Relaxed structures from a DFT study of Ag on Ge's site at the 90° Shockley partial in Ge (Fd-3m)

They can include metastable forms and reference structures, such as a clean host or a free molecule. Learned potentials proposed many of the starting structures, and made any amorphous part.

The defect in the dipole's cell (AgGe575, charge -1), relaxed in r2SCAN:
576
Lattice="19.6666 -19.7399 -0.006 21.9507 19.7399 -0.0039 0 0 16.0607" pbc="T T T"
Ge 17.187 -13.555 0.047
Ge 24.105 -13.559 0.04
Ge 19.498 -12.735 0.036
Ge 26.372 -12.691 0.029
Ge 12.457 -10.276 0.035
Ge 19.466 -10.273 -0.006
Ge 14.795 -9.443 -0.001
Ge 32.078 6.052 0.046
Ge 34.409 6.959 0.049
Ge 27.416 9.457 0.004
Ge 22.746 10.283 -0.002
Ge 29.754 10.298 0.034
Ge 15.828 12.702 0.025
Ge 22.707 12.746 0.037
Ge 18.096 13.571 0.034
Ge 25.018 13.571 0.048
Ge 21.933 -16.854 0.098
Ge 17.288 -16.017 0.086
Ge 7.797 -6.938 0.055
Ge 10.129 -6.034 0.051
Ge 10.117 -3.512 0.072
Ge 33.191 -3.043 0.063
Ge 5.268 -2.866 0.114
Ge 36.934 2.882 0.098
Ge 9.04 3.028 0.116
Ge 32.082 3.529 0.062
Ge 4.537 3.728 0.1
Ge 17.989 16.024 0.088
Ge 24.911 16.032 0.091
Ge 20.261 16.867 0.095
Ge 39.618 -0.41 0.178
Ge 2.575 0.424 0.197
Ge 37.264 0.418 0.234
Ge 4.931 -0.407 0.267
Ge 32.752 -0.663 0.421
Ge 9.484 0.65 0.55
Ge 30.494 -0.578 1.466
Ge 11.862 0.667 1.494
Ge 29.915 -2.96 1.799
Ge 16.456 -0.412 1.768
Ge 18.819 0.414 1.835
Ge 29.774 -10.226 1.935
Ge 32.075 -7.083 1.927
Ge 25.237 -6.987 1.941
Ge 20.667 -6.163 1.945
Ge 27.537 -6.17 1.912
Ge 20.781 -3.699 1.904
Ge 27.613 -3.73 1.88
Ge 13.732 -3.623 1.9
Ge 16.136 -2.86 1.895
Ge 23.116 -2.862 1.898
Ge 23.474 -0.414 1.863
Ge 25.885 0.382 1.863
Ge 26.144 2.848 1.934
Ge 19.112 2.866 1.894
Ge 12.309 3.048 1.865
Ge 21.449 3.704 1.91
Ge 14.623 3.754 1.879
Ge 14.681 6.194 1.919
Ge 21.553 6.168 1.948
Ge 16.982 6.998 1.943
Ge 10.121 7.1 1.937
Ge 12.429 10.242 1.939
Ge 15.997 -12.74 2.047
Ge 22.956 -12.732 2.041
Ge 15.974 -10.266 2.011
Ge 22.919 -10.276 1.995
Ge 18.302 -9.452 1.996
Ge 11.292 -9.41 2.044
Ge 25.211 -9.432 1.981
Ge 18.337 -6.986 1.954
Ge 11.305 -6.902 2.045
Ge 34.347 -6.239 2.033
Ge 13.665 -6.107 1.96
Ge 28.557 3.603 1.983
Ge 28.564 6.105 1.971
Ge 7.85 6.255 2.048
Ge 30.914 6.934 2.045
Ge 23.885 6.992 1.962
Ge 16.999 9.444 1.981
Ge 30.923 9.441 2.04
Ge 23.911 9.46 1.999
Ge 19.29 10.286 1.994
Ge 26.239 10.284 2.013
Ge 19.246 12.743 2.036
Ge 26.209 12.758 2.05
Ge 21.54 13.573 2.05
Ge 18.474 -16.846 2.105
Ge 20.767 -16.018 2.097
Ge 13.673 -13.578 2.066
Ge 20.662 -13.561 2.051
Ge 6.584 -6.141 2.069
Ge 34.278 -3.807 2.089
Ge 6.502 -3.666 2.107
Ge 36.504 -2.879 2.099
Ge 8.822 -2.764 2.12
Ge 33.374 2.795 2.107
Ge 5.686 2.896 2.119
Ge 35.695 3.682 2.088
Ge 7.91 3.824 2.112
Ge 21.427 16.03 2.095
Ge 23.719 16.86 2.106
Ge 1.459 -0.416 2.199
Ge 40.725 0.429 2.185
Ge 36.147 -0.426 2.266
Ge 6.044 0.445 2.298
Ge 33.755 0.337 2.391
Ge 8.426 -0.323 2.487
Ag 29.258 0.387 3.462
Ge 12.932 -0.309 3.576
Ge 15.333 0.426 3.75
Ge 19.945 -0.418 3.845
Ge 28.627 -9.444 3.944
Ge 28.623 -7.026 3.926
Ge 30.928 -6.298 3.918
Ge 24.097 -6.184 3.947
Ge 30.895 -3.891 3.853
Ge 17.29 -3.691 3.909
Ge 24.184 -3.741 3.909
Ge 19.65 -2.871 3.908
Ge 26.482 -2.935 3.886
Ge 12.56 -2.758 3.899
Ge 26.962 -0.557 3.887
Ge 22.304 0.422 3.851
Ge 15.677 2.872 3.878
Ge 22.589 2.878 3.911
Ge 17.997 3.696 3.904
Ge 24.954 3.697 3.919
Ge 11.26 3.932 3.898
Ge 18.097 6.156 3.945
Ge 11.263 6.333 3.932
Ge 13.579 7.036 3.93
Ge 13.577 9.455 3.946
Ge 26.371 -12.691 4.044
Ge 19.456 -10.283 4.01
Ge 26.338 -10.258 3.994
Ge 21.765 -9.462 3.998
Ge 14.809 -9.425 4.014
Ge 21.791 -7.008 3.958
Ge 14.835 -6.946 3.972
Ge 17.187 -6.155 3.957
Ge 29.799 2.767 3.995
Ge 25.045 6.167 3.963
Ge 20.409 6.993 3.958
Ge 27.398 6.974 3.976
Ge 20.435 9.455 3.996
Ge 27.417 9.46 4.014
Ge 15.866 10.268 3.993
Ge 22.747 10.283 4.01
Ge 29.756 10.297 4.048
Ge 15.827 12.703 4.038
Ge 18.095 13.571 4.049
Ge 21.933 -16.855 4.113
Ge 17.278 -16.021 4.103
Ge 17.18 -13.56 4.062
Ge 24.104 -13.56 4.055
Ge 19.491 -12.742 4.053
Ge 12.475 -10.246 4.051
Ge 7.799 -6.939 4.071
Ge 10.131 -6.034 4.066
Ge 10.118 -3.512 4.087
Ge 33.113 -2.989 4.092
Ge 5.269 -2.866 4.128
Ge 36.921 2.883 4.115
Ge 9.041 3.029 4.131
Ge 32.137 3.63 4.084
Ge 4.537 3.728 4.115
Ge 32.122 6.118 4.062
Ge 34.437 7.004 4.064
Ge 22.708 12.746 4.05
Ge 25.019 13.571 4.062
Ge 17.988 16.025 4.098
Ge 24.912 16.032 4.105
Ge 20.259 16.867 4.11
Ge 39.607 -0.412 4.199
Ge 2.576 0.424 4.212
Ge 4.932 -0.406 4.282
Ge 37.247 0.421 4.256
Ge 32.57 -0.6 4.418
Ge 9.487 0.651 4.565
Ge 11.864 0.668 5.509
Ge 30.169 -0.597 5.552
Ge 16.455 -0.412 5.782
Ge 18.818 0.413 5.846
Ge 25.749 0.399 5.79
Ge 29.774 -10.226 5.949
Ge 32.075 -7.083 5.928
Ge 27.52 -6.211 5.942
Ge 27.556 -3.78 5.9
Ge 20.773 -3.703 5.924
Ge 13.732 -3.623 5.916
Ge 29.85 -3.019 5.858
Ge 16.136 -2.86 5.91
Ge 23.104 -2.865 5.912
Ge 23.392 -0.41 5.867
Ge 19.111 2.865 5.907
Ge 26.121 2.857 5.907
Ge 12.311 3.048 5.88
Ge 21.447 3.705 5.919
Ge 28.52 3.688 5.895
Ge 14.625 3.754 5.894
Ge 14.682 6.193 5.933
Ge 12.429 10.241 5.948
Ge 15.973 -10.266 6.027
Ge 22.913 -10.284 6.012
Ge 18.301 -9.453 6.013
Ge 25.204 -9.445 6
Ge 18.334 -6.987 5.971
Ge 25.219 -7.004 5.962
Ge 20.663 -6.165 5.961
Ge 34.341 -6.228 6.036
Ge 13.665 -6.106 5.976
Ge 21.553 6.168 5.96
Ge 28.545 6.158 5.999
Ge 16.983 6.998 5.956
Ge 23.884 6.994 5.972
Ge 10.122 7.1 5.952
Ge 16.999 9.444 5.994
Ge 23.911 9.461 6.013
Ge 19.291 10.286 6.008
Ge 26.239 10.285 6.026
Ge 19.247 12.742 6.049
Ge 18.473 -16.847 6.118
Ge 20.766 -16.021 6.112
Ge 13.672 -13.574 6.081
Ge 20.659 -13.565 6.066
Ge 15.997 -12.74 6.066
Ge 22.953 -12.737 6.057
Ge 11.293 -9.407 6.06
Ge 11.305 -6.9 6.063
Ge 6.585 -6.14 6.084
Ge 34.265 -3.791 6.084
Ge 6.503 -3.666 6.122
Ge 36.496 -2.881 6.104
Ge 8.823 -2.764 6.135
Ge 33.374 2.814 6.116
Ge 5.687 2.897 6.134
Ge 35.699 3.688 6.117
Ge 7.91 3.824 6.127
Ge 7.851 6.255 6.064
Ge 30.912 6.942 6.057
Ge 30.923 9.447 6.061
Ge 26.21 12.758 6.063
Ge 21.541 13.572 6.063
Ge 21.428 16.029 6.108
Ge 23.72 16.86 6.12
Ge 1.46 -0.417 6.213
Ge 40.726 0.428 6.198
Ge 36.082 -0.436 6.256
Ge 6.046 0.445 6.313
Ge 33.659 0.339 6.397
Ge 8.428 -0.322 6.501
Ge 12.933 -0.309 7.592
Ge 29.191 0.354 7.639
Ge 26.817 -0.413 7.806
Ge 15.333 0.426 7.765
Ge 28.629 -7.036 7.949
Ge 30.94 -6.32 7.928
Ge 30.927 -3.914 7.884
Ge 17.281 -3.697 7.926
Ge 24.209 -3.695 7.926
Ge 19.64 -2.875 7.926
Ge 26.523 -2.869 7.9
Ge 12.559 -2.757 7.915
Ge 19.923 -0.419 7.868
Ge 22.272 0.426 7.874
Ge 29.624 2.802 7.922
Ge 15.677 2.871 7.893
Ge 22.581 2.88 7.924
Ge 17.997 3.695 7.917
Ge 24.95 3.698 7.915
Ge 11.262 3.931 7.913
Ge 11.265 6.333 7.947
Ge 13.58 7.036 7.944
Ge 19.462 -10.276 8.026
Ge 26.339 -10.261 8.012
Ge 28.631 -9.453 7.965
Ge 14.794 -9.444 8.03
Ge 21.772 -9.45 8.015
Ge 14.824 -6.96 7.989
Ge 21.802 -6.99 7.975
Ge 17.178 -6.163 7.974
Ge 24.11 -6.153 7.964
Ge 18.098 6.154 7.958
Ge 25.039 6.171 7.975
Ge 20.409 6.993 7.971
Ge 27.383 7.002 8.001
Ge 13.577 9.455 7.957
Ge 20.436 9.454 8.01
Ge 27.41 9.479 8.04
Ge 15.866 10.271 8.002
Ge 22.747 10.283 8.024
Ge 15.825 12.708 8.043
Ge 21.934 -16.855 8.128
Ge 17.286 -16.019 8.12
Ge 17.184 -13.557 8.078
Ge 24.105 -13.561 8.071
Ge 19.495 -12.738 8.068
Ge 26.372 -12.693 8.061
Ge 12.455 -10.275 8.066
Ge 7.798 -6.935 8.089
Ge 10.13 -6.032 8.083
Ge 10.118 -3.511 8.104
Ge 33.148 -3.009 8.117
Ge 5.27 -2.866 8.143
Ge 36.929 2.884 8.129
Ge 9.042 3.029 8.147
Ge 32.077 3.534 8.096
Ge 4.537 3.727 8.131
Ge 32.073 6.059 8.078
Ge 34.407 6.96 8.08
Ge 29.753 10.304 8.067
Ge 22.709 12.746 8.064
Ge 18.094 13.571 8.06
Ge 25.02 13.571 8.076
Ge 17.985 16.026 8.108
Ge 24.913 16.032 8.118
Ge 20.257 16.866 8.119
Ge 39.589 -0.414 8.197
Ge 2.579 0.424 8.225
Ge 37.218 0.416 8.245
Ge 4.935 -0.407 8.295
Ge 32.69 -0.626 8.528
Ge 9.487 0.651 8.581
Ge 30.332 -0.654 9.505
Ge 11.865 0.667 9.525
Ge 16.449 -0.413 9.802
Ge 25.732 0.428 9.839
Ge 32.084 -7.089 9.947
Ge 27.528 -6.187 9.949
Ge 20.772 -3.701 9.939
Ge 27.579 -3.747 9.912
Ge 13.729 -3.625 9.932
Ge 29.889 -3.036 9.876
Ge 16.132 -2.862 9.928
Ge 23.103 -2.859 9.931
Ge 23.382 -0.405 9.88
Ge 18.808 0.415 9.87
Ge 19.109 2.867 9.924
Ge 26.075 2.877 9.936
Ge 12.312 3.048 9.895
Ge 21.445 3.707 9.936
Ge 28.476 3.655 9.946
Ge 14.627 3.752 9.909
Ge 14.684 6.191 9.946
Ge 15.971 -10.269 10.042
Ge 22.918 -10.277 10.027
Ge 29.778 -10.231 9.968
Ge 18.3 -9.453 10.028
Ge 25.209 -9.436 10.014
Ge 18.333 -6.988 9.987
Ge 25.228 -6.991 9.974
Ge 20.663 -6.163 9.978
Ge 13.662 -6.11 9.992
Ge 28.54 6.139 9.999
Ge 21.549 6.17 9.977
Ge 16.985 6.995 9.969
Ge 23.88 6.995 9.988
Ge 10.124 7.096 9.969
Ge 17.001 9.441 10.003
Ge 23.908 9.462 10.029
Ge 12.433 10.235 9.963
Ge 19.292 10.284 10.021
Ge 26.233 10.295 10.049
Ge 18.477 -16.846 10.133
Ge 20.769 -16.019 10.127
Ge 13.669 -13.581 10.096
Ge 20.663 -13.562 10.082
Ge 15.994 -12.742 10.08
Ge 22.956 -12.733 10.072
Ge 11.287 -9.416 10.075
Ge 11.302 -6.906 10.077
Ge 34.354 -6.244 10.054
Ge 6.583 -6.138 10.101
Ge 34.287 -3.811 10.108
Ge 6.501 -3.664 10.139
Ge 36.51 -2.883 10.124
Ge 33.378 2.786 10.136
Ge 5.687 2.896 10.149
Ge 35.698 3.683 10.125
Ge 7.911 3.822 10.142
Ge 7.852 6.253 10.08
Ge 30.903 6.929 10.075
Ge 30.918 9.439 10.075
Ge 19.248 12.741 10.062
Ge 26.206 12.765 10.084
Ge 21.541 13.57 10.076
Ge 21.429 16.028 10.119
Ge 23.72 16.859 10.132
Ge 8.822 -2.764 10.151
Ge 1.456 -0.418 10.218
Ge 40.72 0.427 10.198
Ge 36.144 -0.43 10.296
Ge 6.046 0.445 10.328
Ge 8.427 -0.322 10.517
Ge 33.763 0.338 10.466
Ge 12.932 -0.309 11.611
Ge 29.273 0.329 11.58
Ge 26.879 -0.413 11.802
Ge 15.333 0.427 11.787
Ge 30.945 -6.326 11.945
Ge 30.948 -3.924 11.905
Ge 17.282 -3.697 11.942
Ge 24.221 -3.687 11.938
Ge 19.641 -2.872 11.943
Ge 26.54 -2.862 11.916
Ge 12.558 -2.758 11.931
Ge 19.929 -0.418 11.886
Ge 22.28 0.428 11.897
Ge 29.646 2.777 11.937
Ge 15.678 2.873 11.911
Ge 22.573 2.883 11.945
Ge 17.999 3.696 11.937
Ge 11.261 3.93 11.929
Ge 19.464 -10.273 12.04
Ge 26.341 -10.258 12.025
Ge 14.794 -9.445 12.045
Ge 21.775 -9.446 12.029
Ge 28.631 -9.446 11.976
Ge 14.824 -6.961 12.004
Ge 21.807 -6.985 11.989
Ge 28.63 -7.028 11.959
Ge 17.178 -6.163 11.989
Ge 24.118 -6.146 11.978
Ge 24.933 3.708 11.954
Ge 18.097 6.157 11.976
Ge 25.033 6.175 11.995
Ge 11.266 6.33 11.963
Ge 13.582 7.031 11.958
Ge 20.409 6.992 11.991
Ge 27.385 6.982 12.013
Ge 13.582 9.449 11.971
Ge 20.434 9.454 12.028
Ge 27.411 9.465 12.049
Ge 15.873 10.259 12.016
Ge 22.746 10.28 12.043
Ge 21.935 -16.855 12.142
Ge 17.287 -16.016 12.132
Ge 17.186 -13.555 12.093
Ge 24.106 -13.56 12.086
Ge 19.497 -12.735 12.083
Ge 26.373 -12.691 12.075
Ge 12.454 -10.278 12.081
Ge 7.796 -6.938 12.103
Ge 10.129 -6.035 12.097
Ge 10.117 -3.513 12.119
Ge 33.168 -3.022 12.131
Ge 36.932 2.883 12.144
Ge 32.089 3.53 12.111
Ge 4.538 3.728 12.145
Ge 32.075 6.054 12.093
Ge 34.408 6.957 12.095
Ge 29.751 10.298 12.081
Ge 15.838 12.691 12.057
Ge 22.706 12.744 12.082
Ge 18.102 13.567 12.075
Ge 25.015 13.574 12.095
Ge 18 16.021 12.124
Ge 24.909 16.034 12.137
Ge 20.268 16.866 12.135
Ge 5.266 -2.866 12.158
Ge 39.623 -0.411 12.218
Ge 2.571 0.423 12.236
Ge 9.041 3.028 12.162
Ge 4.929 -0.407 12.309
Ge 37.274 0.422 12.273
Ge 32.717 -0.64 12.539
Ge 9.486 0.651 12.597
Ge 30.347 -0.651 13.489
Ge 11.862 0.667 13.541
Ge 16.457 -0.413 13.821
Ge 27.597 -3.741 13.928
Ge 13.729 -3.625 13.947
Ge 29.912 -3.033 13.892
Ge 16.133 -2.861 13.943
Ge 23.114 -2.856 13.944
Ge 23.42 -0.405 13.89
Ge 18.822 0.414 13.892
Ge 25.787 0.421 13.853
Ge 19.112 2.867 13.945
Ge 12.311 3.048 13.911
Ge 14.625 3.755 13.926
Ge 22.92 -10.275 14.041
Ge 29.777 -10.228 13.98
Ge 18.302 -9.451 14.043
Ge 25.211 -9.433 14.028
Ge 32.09 -7.101 13.96
Ge 18.337 -6.986 14.001
Ge 25.234 -6.987 13.989
Ge 20.667 -6.16 13.991
Ge 27.534 -6.181 13.964
Ge 13.662 -6.11 14.006
Ge 20.78 -3.698 13.951
Ge 26.091 2.872 13.952
Ge 28.491 3.639 13.968
Ge 21.45 3.703 13.964
Ge 28.547 6.125 14.012
Ge 14.682 6.195 13.965
Ge 21.551 6.167 13.997
Ge 16.983 6.999 13.989
Ge 23.884 6.988 14.015
Ge 10.122 7.098 13.982
Ge 16.999 9.444 14.026
Ge 23.91 9.458 14.049
Ge 12.436 10.227 13.976
Ge 19.291 10.285 14.04
Ge 18.479 -16.845 14.148
Ge 20.77 -16.017 14.141
Ge 13.672 -13.581 14.111
Ge 20.664 -13.56 14.096
Ge 15.996 -12.741 14.094
Ge 22.957 -12.731 14.086
Ge 15.973 -10.268 14.057
Ge 11.288 -9.416 14.09
Ge 11.302 -6.906 14.092
Ge 34.363 -6.262 14.062
Ge 6.582 -6.14 14.115
Ge 34.307 -3.837 14.115
Ge 36.52 -2.889 14.134
Ge 35.701 3.684 14.139
Ge 7.851 6.254 14.094
Ge 30.905 6.926 14.091
Ge 30.919 9.436 14.088
Ge 26.237 10.283 14.062
Ge 19.247 12.742 14.082
Ge 26.207 12.757 14.097
Ge 21.54 13.572 14.095
Ge 21.428 16.029 14.14
Ge 6.5 -3.665 14.153
Ge 8.82 -2.764 14.165
Ge 1.463 -0.415 14.241
Ge 40.732 0.43 14.225
Ge 33.385 2.781 14.155
Ge 5.686 2.896 14.164
Ge 7.909 3.823 14.157
Ge 23.719 16.861 14.152
Ge 36.172 -0.432 14.298
Ge 6.041 0.444 14.342
Ge 8.423 -0.323 14.531
Ge 33.808 0.335 14.457
Ge 12.931 -0.309 15.623
Ge 29.346 0.288 15.595
Ge 26.935 -0.417 15.827
Ge 15.331 0.427 15.798
Ge 30.96 -3.931 15.92
Ge 26.548 -2.86 15.93
Ge 12.558 -2.757 15.945
Ge 19.957 -0.42 15.905
Ge 22.325 0.419 15.921
Ge 15.676 2.872 15.925
Ge 11.26 3.932 15.943
Ge 26.341 -10.258 16.039
Ge 21.776 -9.445 16.043
Ge 28.631 -9.444 15.989
Ge 14.826 -6.959 16.018
Ge 21.81 -6.985 16.003
Ge 28.636 -7.026 15.973
Ge 30.953 -6.329 15.953
Ge 17.18 -6.162 16.003
Ge 24.12 -6.145 15.991
Ge 17.286 -3.695 15.955
Ge 24.229 -3.686 15.951
Ge 19.647 -2.872 15.956
Ge 29.65 2.75 15.962
Ge 22.596 2.876 15.968
Ge 17.996 3.697 15.952
Ge 24.967 3.682 15.99
Ge 18.097 6.157 15.992
Ge 25.047 6.157 16.018
Ge 11.264 6.333 15.978
Ge 13.579 7.037 15.977
Ge 20.409 6.994 16.007
Ge 27.397 6.968 16.033
Ge 13.577 9.457 15.994
Ge 20.434 9.455 16.044
Ge 15.868 10.268 16.039
